[r2SCAN meta-GGA] Mg8Rh2Pt (C2/m): volume = 17.4 Å³/atom
[r2SCAN meta-GGA] Ac3ScP2N6 (P-3m1, no. 164): volume = 15.7 Å³/atom
[r²SCAN+rVV10] Ag6PdBr12 (R-3): volume = 26.2 Å³/atom
[r2SCAN meta-GGA] FePt4Au (P4/mmm, no. 123): volume = 15.2 Å³/atom